First-principles data

At the PBEsol on HSE06 geometries level, Ga on Si's site next to interstitial Cu in alpha-quartz SiO2 (P3221) (charge -1, spin 1/2, about C1 symmetry, nucleus: Cu with 2 O at 1.96 to 2.29 Å and 1 Si at 2.34 Å, part of the defect and with the most spin) (remark: this charge is never the stable one) shows a site spin magnetisation (Voronoi-cell integration) of 0.358 electrons. According to RPBE ΔSCF on r2SCAN+rVV10 geometries, a C atom (in C2H6N; bonded to 3 H and N; one of 4 alike) of the adsorbed product of the step Ti(NMe2)3* → Ti(NMe2)2* + NMe2* (earlier: Ti(NMe2)4 dissociates at its bond to NMe2) on bare W(110) (coverage 0.88 per nm²) (remark: not checked against measurements; the product may have lower forms) has a core-level C 1s binding-energy shift (relative to C bonded to 3 H and N in gaseous Ti(NMe2)4, a mean over 8 such atoms, after adding the adsorbate-free surface's work function) of -0.71 eV. According to optB88-vdW//rev-vdW-DF2, the elementary step CH3CH2OH* → CH3CHOH* + H* on CO-covered Ru(0001) with 9.8 preadsorbed CO per nm² (1.02 nm² cell) (remark: the same calculation in rev-vdW-DF2 missed its lab check on clean surfaces' barriers; the barrier may be too high, as the path starts above the reactants' lowest state) has a forward activation barrier from the adsorbed reactant of 1.51 eV. At the PBEsol on HSE06 geometries level, a complex of a substitutional antimony impurity at the tin site and a tin-site vacancy in cassiterite (SnO2) (charge -2, spin 1/2, about C1 symmetry, nucleus: Sb with 6 O at 1.88 to 2.07 Å, part of the defect, 5.11 Å from the atom with the most spin) (remark: not fully relaxed; the isotropic part lacks core polarization; in a test radical the isotropic part was over 25% off the all-electron value) shows an A_iso(¹²¹Sb) of -2.14 MHz and an anisotropic HFCC A_dip(¹²¹Sb) (with A∥ = A_iso + 2A_dip) of 0.13 MHz. According to HSE06 on r2SCAN geometries, a Ga atom (bonded to 4 O at 1.82 to 1.86 Å) in amorphous Ga-Zn oxide (Ga:Zn = 5:1) (defect-free, quenched sample 4) (remark: such values missed their lab check; a learned potential made the glass) has a NQCC C_Q for Ga-71 of -13.5 MHz. At the rev-vdW-DF2 level, an ordered monolayer of the thiol C7H8S (R-SH → RS* + H*, R = benzyl, H* on a surface anion) on uncoated wurtzite-phase ZnO (10-10) (2.39 molecules per nm², 2 per cell) (remark: this kind of calculation missed its lab check) shows an adlayer thickness from the outermost atom of the uncoated surface to that of the adsorbates, disregarding hydrogen of 4.3 Å. According to LDA on r2SCAN+rVV10 geometries, an m-Hf0.5Zr0.5O2 (001) slab in vacuum (P21/c, 6 cation layers) (Hf and Zr in alternate planes, 2×1 cell, bare, doped with 2 Ga for Hf and 1 O vacancy per 53 Å² cell, dopants in the second cation layer at the face with the lower vacuum level before doping) (remark: not checked against measurements; includes a lasting rearrangement of the host) has a dopant solution energy per Ga atom, β-Ga2O3 consumed and monoclinic HfO2 released of 0.581 eV per Ga and a vacuum-level shift on doping at the face where the level was initially higher minus that at the face where it was initially lower of -0.50 eV. At the r2SCAN+rVV10//rev-vdW-DF2 level, scission of surface-bound CHCC into surface-bound CHC and a carbon adatom on the Al termination of NiAl(100) (remark: not checked against measurements) shows a reaction energy with each species adsorbed separately of -0.17 eV. At the G0W0@ωB97X-D3(BJ)//ωB97X-D3(BJ) level, gaseous PCl2(NEtMe) (name: dichloro(ethylmethylamino)phosphine) shows a negative of the energy of occupied level 13 relative to vacuum, counted from the highest, degenerate levels grouped of 15.7 eV, a negative of the energy of occupied level 14 relative to vacuum, counted from the highest, degenerate levels grouped of 16.6 eV and a negative of the energy of occupied level 15 relative to vacuum, counted from the highest, degenerate levels grouped of 18.7 eV. At the LAK on r2SCAN geometries level, an In atom (neighbours O at 2.10, 2.11, 2.12 and 2.16 Å; H at 1.99 Å; nearest metal In at 3.09 Å; 1.99 Å from the defect) at an O vacancy holding two H (charge 0; as two H on metals; the missing O was bonded to 4 In; nearest metals In at 2.0 Å, In at 2.2 Å, In at 2.3 Å, In at 2.4 Å and In at 3.3 Å) in amorphous In2O3 (remark: such values missed their lab check, which had only other elements; a learned potential made the glass) shows a ¹¹⁵In quadrupolar coupling constant C_Q of -148 MHz and a η_Q of 0.12. At the r2SCAN+rVV10 level, P21/c Hf0.5Zr0.5O2 with 6.25% of the cations replaced by Mg and 12.5% by Nb (stress-free, one quasi-random Hf13Zr13Nb4Mg2O64 cell) (remark: not checked against measurements) shows an energy referenced to the polar Pca21 structure of -52.3 meV per formula unit. According to TASK on r2SCAN geometries, cubic SrTiO3 (Pm-3m) with Mo/(Mo+Ti) = 12.5% (2.1×10²¹ cm⁻³) (periodic array of neutral dopants, at the undoped r2SCAN lattice, no spin-orbit coupling) (remark: not checked against measurements; its carriers are neither clearly free nor bound) has an ε̄_d(min) − E_V of the Mo d level in the conduction band, minority spin of 4.69 eV, a bottom of the minority-spin Mo d level in the conduction band above the valence band edge of 4.51 eV, an upper band edge of the Mo d level (minority spin) in the CB above the VB edge of 4.87 eV, an occupied fraction of the Mo d-derived minority-spin level inside the conduction band of 0.0 % and a fraction on the molybdenum atom of the minority-spin Mo d level in the conduction band of 28 %. At the r2SCAN level, one Ir interstitial in organosilicate glass (SiCOH) with one CH3 per Si (charge 0, mean over cells) (remark: the glass is a bond-switching model) shows a Bader atomic charge of Ir at the migration starting point of -0.26 e, an initial-state total magnetic moment for migration of 1 μB, a distance from Ir to its nearest atom at the start of migration of 1.68 Å and a lattice strain energy of the amorphous network before the migration jump of 7.13 eV. At the HSE06 level, gallium vacancy near the heterointerface of pseudomorphic Al0.5Ga0.5N grown on GaN(0001) (1.6 Å into the GaN from interface 2, the N face, (000-1), of GaN against Al0.5Ga0.5N, at a site bonded to 4 N) (remark: one site in one model; a broken-symmetry spin state; this method missed its lab check) shows an effective electron correlation energy, U_eff, of the defect in charge state 0 of 0.65 eV. According to ωB97M-V/SMD//B3LYP-D4, the transition state in the aqueous cleavage of the Ti-O bond of TiF3-OSi(OH)3 (a cluster model of a silicate of Ti) by OH⁻ (3 further explicit waters, etchant at 1 mol/L, hydrolysis; at this point: Ti-O breaks) has a Ti(central)–O(leaving) Wiberg index of 0.07, an IAO partial charge of the central Ti of 1.46 e and an IAO-derived partial atomic charge on the O being displaced of -0.91 e. At the rev-vdW-DF2//r2SCAN+rVV10 level, the etch step (*Ge)2(*SiH)GeH + I(g) → (*Ge)2(*SiH)Ge• + HI(g) (I• taking H) on Si0.5Ge0.5(100)-(2×1), with one H on each dimer atom (1.22 nm² cell) (remark: r2SCAN+rVV10 missed its lab check on barriers; a barrierless path may exist; a lower path may exist; no saddle was found; one random arrangement of the alloy; semilocal DFT tends to lower or remove radicals' barriers) shows an activation barrier relative to the adsorbed state of 0.38 eV.